DFT results

compound	symmetry	functional	result
CI3LiN2Sr2	Fd-3m, cubic	r2SCAN	mean phonon frequency (Li) 214 cm-1; mean phonon frequency (Sr) 105 cm-1; mean phonon frequency (C) 853 cm-1; mean phonon frequency (N) 552 cm-1; mean phonon frequency (I) 70 cm-1
beta-OsP4	P-1	r2SCAN	mean phonon frequency (Os) 164 cm-1; mean phonon frequency (P) 367 cm-1
O5Ti3	C2/m, monoclinic	r²SCAN+U	mean phonon frequency (Ti) 292 cm-1; mean phonon frequency (O) 424 cm-1
N3WY	Pm, monoclinic	r2SCAN	mean phonon frequency (Y) 192 cm-1; mean phonon frequency (W) 187 cm-1; mean phonon frequency (N) 533 cm-1
Hg3BeS4	I-42m	r2SCAN	mean phonon frequency (Hg) 56 cm-1; mean phonon frequency (Be) 449 cm-1; mean phonon frequency (S) 249 cm-1
F8In2Mg3	C2/m, monoclinic	r²SCAN+rVV10	mean phonon frequency (Mg) 356 cm-1; mean phonon frequency (In) 77 cm-1; mean phonon frequency (F) 289 cm-1
BaO8S2Zn	P-3, trigonal	r2SCAN	mean phonon frequency (Ba) 92 cm-1; mean phonon frequency (Zn) 166 cm-1; mean phonon frequency (S) 688 cm-1; mean phonon frequency (O) 505 cm-1
GaMoF6	R-3	r²SCAN+U	mean phonon frequency (Ga) 262 cm-1; mean phonon frequency (Mo) 234 cm-1; mean phonon frequency (F) 321 cm-1
β-K2SO4-type O4SeTl2	-	r2SCAN	mean phonon frequency (Tl) 43 cm-1; mean phonon frequency (Se) 315 cm-1; mean phonon frequency (O) 385 cm-1
CNbTi2	C2/m, monoclinic	r2SCAN	mean phonon frequency (Ti) 269 cm-1; mean phonon frequency (Nb) 130 cm-1; mean phonon frequency (C) 597 cm-1
Au2SbF8	C2/m	r²SCAN+rVV10	mean phonon frequency (Au) 104 cm-1; mean phonon frequency (Sb) 241 cm-1; mean phonon frequency (F) 313 cm-1
Cs2LiO4V	Cmc2_1, orthorhombic	r2SCAN	mean phonon frequency (Cs) 65 cm-1; mean phonon frequency (Li) 419 cm-1; mean phonon frequency (V) 417 cm-1; mean phonon frequency (O) 393 cm-1
wurtzite-stannite Ag2GeS4Zn	-	r2SCAN	mean phonon frequency (Ag) 70 cm-1; mean phonon frequency (Zn) 139 cm-1; mean phonon frequency (Ge) 206 cm-1; mean phonon frequency (S) 259 cm-1
CuO12Ru2Sr6	C2/m, monoclinic	r2SCAN	mean phonon frequency (Sr) 134 cm-1; mean phonon frequency (Cu) 209 cm-1; mean phonon frequency (Ru) 268 cm-1; mean phonon frequency (O) 372 cm-1
Sr3P2	Ia-3	r²SCAN+rVV10	mean phonon frequency (Sr) 111 cm-1; mean phonon frequency (P) 206 cm-1
MnO6Se2	P2_1/c, monoclinic	r²SCAN+U	mean phonon frequency (Mn) 345 cm-1; mean phonon frequency (Se) 247 cm-1; mean phonon frequency (O) 461 cm-1